crystal & theory & remark & ΔE for moving the solute from its most stable bulk Rh site to the segregation site (negative = downhill) [eV] \\
\hline
C diffusion along the Σ3(112)[1-10] symmetric tilt GB in fcc Rh & r2SCAN meta-GGA & this method missed its lab check & -0.46 \\